First-principles data

CsRbAg₂PdTe₃(001) surface (space group P2₁/m) by r²SCAN (remark: on (001), next to Ag, Rb and Te) → E_a(O₂(g) dissociative adsorption, r2SCAN) 0.23 eV, DFT-r2SCAN reaction barrier for O₂ dissociation from the adsorbed molecular precursor 0.61 eV, E_TS for O₂ dissociation in r2SCAN 0.23 eV, r2SCAN energy of O₂ fragments coadsorbed on neighboring sites -1.57 eV